First-principles data

We ran PET-OMat-S (machine-learned potential) on Bi2CdSn (P4/mmm) and found that its atomic volume is 29.3 A^3/atom.